First-principles data

- (001)-oriented Bi₂HgSn₂ surface (P1̄, No. 2), slab thickness = 23.0 Å: DFT-HSE06 calculated energy band gap 0.00 eV